DFT results

According to r²SCAN, V_O defect in the interface region of a-SiO2 on a-InGaZnO4, interface model 2 (3.2 Å from interface 1 in a-InGaZnO4, coordinated by 2 Ga and 1 Zn, E_F at the a-InGaZnO4 VBM, chemical potential referenced to O2 molecules) (remark: one site in one model; a nearby site is lower; a lower state of another sort isn't counted; not converged with the cell's size; a lower structure may be missing; not checked against measurements) has a formation energy, charge state +2 of 1.51 eV.
At the RPBE//rev-vdW-DF2 level, CH2CHC adsorbed on Mo(110) (remark: the same calculation in rev-vdW-DF2 missed its lab check) shows a formation energy w.r.t. CH4(g) + H2(g) of 3.00 eV.
According to HSE06, a molecule of N2 occupying an interstice in an amorphous oxide of In and Ga in the atomic ratio 1:5 (vs. gas-phase N2, Fermi level set to the CB edge, site by a void, relaxed structure for q = 0: N2 molecule, zero metal coordination on each N) (remark: a learned potential made the glass; not checked against measurements; without dispersion; one site in one model) has a formation energy of the defect in the 0 charge state of 1.48 eV.
At the RPBE on r2SCAN geometries level, neutral V_Si in orthorhombic nickel monosilicide (space group Pnma, No. 62) (remark: not checked against measurements) shows a formation energy referenced to bulk Si of 1.49 eV.
At the r2SCAN+rVV10//rev-vdW-DF2 level, BN(C(CH3)(NCH(CH3)2))(CH(CH3)2) adsorbed on Cu(111) (remark: the same calculation in rev-vdW-DF2 missed its lab check) shows an E_form using BH3, NH3, CH4 and H2 gases as references of 5.47 eV.
At the HSE06 level, Cl_O in amorphous Ga-Zn oxide (Ga:Zn = 1:5) (n-type limit (E_F at the CBM), ½Cl2 and ½O2 reservoirs, O site with pre-defect bonds to Zn of 1.82, 2.05, 2.12 and 2.18 Å) (remark: a learned potential made the glass; not checked against measurements; one site in one model) shows a formation energy of the defect in the +1 charge state of 1.27 eV.
At the RPBE//rev-vdW-DF2 level, CH3CH2CH/Mo3Si(110) (Si-terminated) (remark: the same calculation in rev-vdW-DF2 missed its lab check) shows a formation energy w.r.t. CH4(g) + H2(g) of 2.93 eV.
According to optB88-vdW//rev-vdW-DF2, Al(C2H5)I adsorbed on Al-terminated Al3Ti(110) (remark: the same calculation in rev-vdW-DF2 missed its lab check) has a ΔE_f [Al(s), CH4(g), HI(g), H2(g) reference] of -1.13 eV.
At the optB88-vdW//rev-vdW-DF2 level, CH3C(CH)(CH3)NH2 adsorbed on Ni(111) (remark: the same calculation in rev-vdW-DF2 missed its lab check) shows a formation energy E_f with respect to gaseous CH4, NH3 and H2 of 2.33 eV.
At the HSE06 (relaxed in HSE06) level, molecular O2 at an interstitial site in a-InGaZnO4 generated with a cooling rate of 3 K/ps (relative to O2 gas with E_F at the conduction band minimum, for a void-adjacent site whose q = 0 configuration is triplet O2 with neither O metal-bound) (remark: a learned potential made the glass; not checked against measurements, and a related check on crystals missed; without dispersion; one site in one model; includes a lasting rearrangement of the glass) shows a formation energy of the defect in the -1 charge state of 0.72 eV and a formation energy of the defect in the -2 charge state of 0.56 eV.
According to rev-vdW-DF2, CHCC adsorbed on Si-terminated ZrSi2(021) (axes c < a < b) (remark: this method missed its lab check) has a formation energy w.r.t. CH4(g) + H2(g) of 3.64 eV.
According to HSE06, N_O in amorphous In-Zn oxide (In:Zn = 1:2) (O site, pre-defect bonds 1.96/2.03 Å to Zn and 2.06/2.46 Å to In, E_F = E_C, vs. ½N2 and ½O2) (remark: a learned potential made the glass; not checked against measurements, and a related check on crystals missed; one site in one model) has a formation energy of the defect in the +1 charge state of 5.00 eV and a formation energy of the defect in the -1 charge state of 3.90 eV.